amorphous In-Ga mixed oxide with a molar In-to-Ga ratio of 1:2, In atom (bonded to 6 O at 2.09 to 2.62 Å), defect-free, quenched sample 2 by r2SCAN with semicore states (remark: such values missed their lab check, which had only other elements; a learned potential made the glass) -> nuclear quadrupole interaction constant C_Q(¹¹⁵In) 258 MHz
Ru (0001), bare, reaction Ru(C6H6)(chd) → C12H13Ru* + H* (by C-H scission; Ru(C6H6)(chd) = (benzene)(1,3-cyclohexadiene)ruthenium) at a full inhibitor layer of bis(dimethylamino)dimethylsilane (bound by SiMe2(NMe2)2 → SiC6H17N2* + ½ H2; 1.9 per nm²), 1.57 nm² cell by r2SCAN+rVV10 (remark: an unconfirmed saddle; the inhibitors move aside, over an unknown barrier) -> transition-state Bader charge of the reacting C atom -0.25 e, transition-state Bader charge of the reacting H atom -0.04 e
pristine monoclinic HfO₂(-111), reaction Hf* + 2 B(CH3)3(g) → [2 B in Hf's place, with 2 CH3 adsorbed]* + Hf(CH3)4(g) at a top Hf atom (originally bonded to 6 O), 1.31 nm² cell by HSE06-D3(BJ)//r2SCAN+rVV10 (remark: not checked against measurements) -> calculated reaction energy of the conversion reaction 3.43 eV
gas-phase dissociation Ga(vinyl)3⁻ → Ga(vinyl)2 + C2H3⁻ by ωB97M-V//ωB97X-D3(BJ) (remark: not checked against measurements) -> dissociation energy at 0 K 3.16 eV
Al(CH₃CH(CH₂)CH₃)3Br* → Al(CH₃CH(CH₂)CH₃)3* + Br* on the Al-terminated γ-TiAl(110) surface by rev-vdW-DF2 (remark: this method missed its lab check; only an estimate, as no saddle converged) -> transition-state energy relative to the adsorbed reactant 0.38 eV
gas-phase dissociative electron attachment e⁻ + GeH2(NMe3) → GeH(NMe3) + H⁻ by CCSD(T)//ωB97X-D3(BJ) (remark: not checked against measurements) -> thermochemical threshold E_th(0 K) 2.33 eV
InGaZnO₄ quenched into the amorphous state at 270 K ps⁻¹, O atom (bonded to 1 In and 2 Ga at 1.82 to 2.17 Å), defect-free, quenched sample 6 by HSE06 on r2SCAN geometries (remark: such values missed their lab check; a learned potential made the glass) -> ¹⁷O quadrupole coupling constant (C_Q) 5.00 MHz
one Rh atom on free-standing monolayer 1H-MoSe2 with two Se vacancies, one in each face and as close as they can be, where it lands, in a periodic sheet of 79 atoms by r2SCAN+rVV10 -> highest occupied molecular orbital (HOMO) energy with respect to the vacuum on the atom's side of the sheet -5.25 eV, E_LUMO − E_vac (atom side) -4.57 eV
elementary step MoNI₃* → MoI₃* + N* over Mo/N-terminated β-Mo₂N(001) by harmonic transition-state theory on r2SCAN+rVV10//rev-vdW-DF2 (remark: the same calculation in rev-vdW-DF2 missed its lab check on barriers; the program warned about an electronic state; the barrier may be far too high, as the path may not begin at the reactant's lowest pose; only an estimate, as no saddle converged) -> lg(k_fwd/s⁻¹) at 200 °C 1.3, lg(k_fwd/s⁻¹) at 300 °C 3.3, lg(k_fwd/s⁻¹) at 400 °C 4.7
amorphous SiO2 with 4.1 Si-CH3 per nm², (dimethylamino)trimethylsilane adsorbed, 1.45 nm² cell by transition-state theory on HSE06-D3(BJ)//r2SCAN+rVV10 (remark: not checked against measurements; one patch of a glass that a learned potential made; the slab may have a lower form) -> Arrhenius activation energy for molecular desorption (250 °C) 0.61 eV, log10 of the first-order rate constant for molecular desorption in s⁻¹ at 150 °C 9.9, log10 of the first-order rate constant for molecular desorption in s⁻¹ at 250 °C 11.3, log10 of the first-order rate constant for molecular desorption in s⁻¹ at 350 °C 12.3, log10 of the first-order rate constant for molecular desorption in s⁻¹ at 450 °C 12.9
cobalt metal (Co) [No. 225], freestanding 1.4 nm (111) film, 7 atomic layers, 300 K, current along [1-21] by r2SCAN on rescaled PBEsol geometries (remark: not checked against measurements) -> width-normalized ballistic conductance 20.0 G₀/nm, Sharvin conductance per unit area 1.09 ×10¹⁵ S/m², ballistic conductance per unit area normalised by its bulk value 0.863, (σ/τ)/(σ/τ)_bulk at equal constant τ 0.864, G↑/(G↑ + G↓) in the ballistic limit (↑ = majority spin) 49 %
SiF on Si-precovered Mo(110) (14.3 Si/nm²), 1.12 nm² cell by r2SCAN+rVV10//rev-vdW-DF2 (remark: the same calculation in rev-vdW-DF2 missed its lab check on clean surfaces) -> E_f [HF(g)/SiH₄(g)/H₂(g) reference] -1.56 eV, change in adsorption energy relative to the clean surface (positive = weaker binding) 1.27 eV